Computed values

r²SCAN gives Y2IrPdGa4 in Amm2 an optical absorption per unit volume of a small spherical particle in water between 400 and 700 nm of 18 μm²/μm³ and an optical absorption per unit volume of a small spherical particle in water between 700 and 1350 nm of 6.1 μm²/μm³.